r2SCAN+rVV10 on r2SCAN geometries predicts that an extra molybdenum atom in CH$_2$-bridged organosilicate glass (SiCOH) with a CH$_2$ bridge fraction of 0.25 (average of the lowest-energy sites of the cells) (remark: not checked against measurements; the glass is a bond-switching model; inside a band) has an E(3+/2+) - E$_{VBM}$ of -0.67 eV.

r2SCAN+rVV10 gives a surface Si atom (bonded to 3 N, and to N of the adsorbate; 0.2 Å below the adsorbate-free surface's top heavy atom; one of 3 alike) beside intact adsorbed Hf(NMe2)4 on clean β-Si$_3$N$_4$(0001) surface (at a coverage of 0.67/nm²) (remark: the surface is metastable, as it has a lower form; partly dissociated, with a bond stretched by over 18%) a shortest Si-N bond distance of 1.69 Å, a largest bonded Si–N distance of 1.79 Å and a bond length between surface Si and adsorbate N of 1.79 Å.

RPBE ΔSCF on r2SCAN+rVV10 geometries predicts that an Al atom (bonded to 3 H and N, and to 2 Ni and Si of the surface) of intact adsorbed AlH3(NMe3) on clean (010) face of orthorhombic NiSi (Pnma, shortest axis b) (at a coverage of 0.89/nm²) (remark: not checked against measurements; the thin slab distorts; the surface is metastable, as it has a lower form; at best metastable, as a reacted form is lower) has a core-level Al 2p3/2 binding-energy shift (relative to Al bonded to 3 H and N in gaseous AlH3(NMe3), after adding the adsorbate-free surface's work function) of -0.07 eV.

PBEsol on rescaled r2SCAN geometries predicts that a self-supporting film (orientation (100), thickness 1.11 nm) of IrSi (iridium monosilicide) in No. 62 (12-atomic-layer slab, both surfaces Si-terminated, unrelaxed spacing of 1.00 Å to the subsurface Ir layer, T = 300 K, transport along [001]) (remark: not checked against measurements) has a width-normalised Sharvin conductance G$_{Sh}$/W of 7.69 G₀/nm, a Sharvin conductance per unit area of 0.539 ×10¹⁵ S/m², a ballistic conductance per area normalized to the bulk value of 1.63 and a conductivity ratio σ/σ$_{bulk}$ assuming equal, constant relaxation times of 1.62.

ωB97X-D3(BJ) gives gaseous MoCl2(NH2)⁻ (quintet, anion of: amidodichloromolybdenum) a Mo partial atomic charge (Hirshfeld) of 0.26 e, a per-atom Cl Hirshfeld charge of -0.47 e, a Hirshfeld fragment charge of the amide (NH2) ligand of -0.32 e, a Hirshfeld ρ$_s$(Mo) of 3.57, a Hirshfeld spin population ρ$_{spin}$ of each Cl of 0.14 and a Hirshfeld-integrated spin density on the amide (NH2) ligand of 0.15.

RPBE predicts that SiC (silicon carbide) in No. 186 (4H polytype, under negative hydrostatic pressure) (remark: not checked against measurements) has an ideal strength under isotropic triaxial tension (first maximum of the Cauchy stress) of 35.3 GPa and a nominal mean linear strain at the stress peak of 16 %.

harmonic transition-state theory on RPBE//rev-vdW-DF2 predicts that the dissociation of adsorbed SiF into adsorbed F and Si on Ir(111) has a log10(k$_1$/s⁻¹), forward step, T = 200 °C of -10.2, a log10(k$_1$/s⁻¹), forward step, T = 300 °C of -6.1, a log10(k$_1$/s⁻¹), forward step, T = 400 °C of -3.3 and a base-10 logarithm of the per-site reverse rate constant in s⁻¹ at 300 °C and unit coverages of 11.6.

LAK on r2SCAN geometries predicts that an O atom (bonded to 3 In and 1 Ga at 1.97 to 2.41 Å) in amorphous In-Ga oxide (In:Ga = 1:2) (defect-free, quenched sample 1) (remark: such values missed their lab check; a learned potential made the glass) has a C_Q(¹⁷O) of 1.15 MHz.

r2SCAN meta-GGA predicts that oxygen vacancy in amorphous indium–zinc oxide (In:Zn atomic ratio 1:2) (remark: a learned potential made the glass; not checked against measurements) has a spread (σ) between samples of the long-range migration energy barrier from the most stable site, charge +2 of 0.15 eV.

DD-PBE0 predicts that the O-site N dopant in amorphous InGaZnO (In/Ga/Zn = 1/1/4) (O site, d(O–Zn) = 1.87, 1.92, 1.93 Å and d(O–In) = 2.24 Å in the defect-free cell) (remark: a learned potential made the glass; not checked against measurements, and a related check on crystals missed; one site in one model) has a ΔE for filling V_O with ½N$_2$ (q = 0 → -1, E$_F$ = E$_{CBM}$, negative if favorable) of 0.71 eV and a ΔE for filling V_O with ½N$_2$ (q = +2 → -1, E$_F$ = E$_{CBM}$, negative if favorable) of -1.04 eV.

ωB97M-V//PBE0-D3(BJ) predicts that the gas-phase reaction Ru(EtCp)(dmpd) + H2O → Ru(EtCp)(OH) + Hdmpd (dmpd: 2,4-dimethylpentadienyl) (remark: not checked against measurements) has a reaction enthalpy at 298 K of 184.1 kJ/mol, a ΔG$_r$ at 298 K and 1 bar of 160 kJ/mol, a ΔG$_r$ at 500 K and 1 bar of 144 kJ/mol and a ΔG$_r$ at 700 K and 1 bar of 129 kJ/mol.

DFT-LDA predicts that ZrO$_2$ (polar orthorhombic Pca2₁) doped with Al on 6.25% of the cation sublattice and charge-balanced by vacancies on 1.56% of O sites (ε = -1% (biaxial), (001) film, Zr$_{30}$Al$_2$O$_{63}$ SQS supercell, uniform P reversal along the tetragonal-mediated path) (remark: not checked against measurements) has a ferroelectric switching barrier of 45.2 meV per formula unit, a relative energy of the reversed state (initial state = 0, dopants not redistributed) of 43.3 meV per formula unit and a c-axis spontaneous polarization, half the polarization change on switching of 48.3 μC cm⁻².

ωB97M-V/SMD//B3LYP-D4 predicts that the transition state in the aqueous cleavage of the Zr-O bond of ZrF3-OZr(OH)3 (a cluster model of ZrO2) by acid hydrolysis with H3O⁺ (3 further explicit waters, etchant at 1 mol/L, hydrolysis; at this point: Zr-O breaks) has a Wiberg index of the scissile Zr–O bond to the leaving group of 0.06, a partial charge on the central Zr from IAO population analysis of 1.96 e and an IAO partial charge of the leaving oxygen atom of -0.83 e.

r2SCAN+rVV10 with PBEsol's Born charges and ε∞ gives the perovskite modification of SrSnO$_3$ (epitaxial (110) film, in-plane biaxial strain of -2%, orthorhombic Pnma, pseudocubic a ≤ b, monodomain, 0 K, strain held fixed) (remark: not checked against measurements) a lowest eigenvalue of ε(0) of 13.4, a principal static dielectric constant ε$_2$ (ε$_1$ ≤ ε$_2$ ≤ ε$_3$) of 13.4 and a maximum static dielectric eigenvalue ε$_{max}$ of 15.9.

r2SCAN on r2SCAN+rVV10 geometries gives a C atom (bonded to 3 H and N; C-N 1.45 Å; one of 2 alike) of intact adsorbed Ti(NMe2)4 on clean (110) surface of NiAl (at a coverage of 1.08/nm²) (remark: the hole is probably overscreened in this small cell; a charge-transfer final state, so the main line may lie higher) a QTAIM charge of C in the presence of the core hole, including the hole's charge of -0.77 e and an increase in the adsorbate's Bader electron population with the core hole (an overestimate of the charge transfer) of 0.77.

r2SCAN ΔSCF on r2SCAN+rVV10 geometries gives a C atom (bonded to H, 2 C and Co; one of 5 alike) of intact adsorbed CoCp(CO)2 on uncovered (0001) face of ruthenium (at a coverage of 0.99/nm²) (remark: not checked against measurements; at best metastable, as a reacted form is lower) a core-level C 1s binding-energy shift (relative to C bonded to H, 2 C and Co in gaseous CoCp(CO)2, after adding the adsorbate-free surface's work function) of -1.54 eV, an initial-state part of the C 1s shift (relative to C bonded to H, 2 C and Co in gaseous CoCp(CO)2, after adding the adsorbate-free surface's work function) of 0.84 eV and a final-state (screening) part of the C 1s shift (relative to C bonded to H, 2 C and Co in gaseous CoCp(CO)2, after adding the adsorbate-free surface's work function) of -2.38 eV.